compound  symmetry  system  functional  remark  average Fermi velocity [×10⁵ m/s]
Cu3Au-type Ir3V  -  geometry optimized at the r²SCAN level  DFT-PBEsol  -  6.39
BaCd2  Imma, #74  structure optimized with r2SCAN, axes chosen so that c > b > a  DFT-PBEsol  -  4.82
Sn3ZnZr5  P63/mcm, #193  geometry optimized at the r²SCAN level  DFT-HSE06  -  3.85
CNi3  R-3c, #167  geometry optimized at the r²SCAN level  DFT-PBEsol  -  2.91
Ni4ScSn  F-43m, #216  geometry optimized at the r²SCAN level  DFT-r2SCAN  -  2.80
BaCuSb  P63/mmc  r2SCAN structure  LAK  without dispersion, so weakly bound layers or chains may lie too far apart; its Fermi surface is small, so slight doping could change this greatly; it has a gap, or nearly one, in some functional, so may be no metal  3.28
Hg4Pt  Im-3m, #229  geometry optimized at the r²SCAN level  DFT-HSE06  -  7.37
ZrSi2-type HfSi2  -  r²SCAN meta-GGA geometry, axes labelled b, a, c from longest to shortest  DFT-HSE06  -  7.94
TiBe12  I4/mmm  r2SCAN structure  DFT-PBEsol  -  6.23
Ba2NiSi3  P-62m, #189  geometry optimized at the r²SCAN level  DFT-r2SCAN  -  4.46
AsCd4Cu7  Pnnm, #58  r²SCAN meta-GGA geometry, axes labelled b, a, c from longest to shortest  DFT-HSE06  -  7.37
IrY3  Pnma, #62  r²SCAN meta-GGA geometry, axes labelled b, a, c from longest to shortest  DFT-PBEsol  -  1.75
SiSrZn  P63/mmc, #194  geometry optimized at the r²SCAN level  LAK  -  4.27
B5Ca2Os3  C2, #5  r2SCAN-relaxed structure, b < c < a  r2SCAN with spin–orbit coupling  -  3.42
LaMg4Cu  P-62m  r2SCAN structure  DFT-r2SCAN  -  4.19
YIrSi3  I4mm  r2SCAN structure  r2SCAN with spin–orbit coupling  -  7.00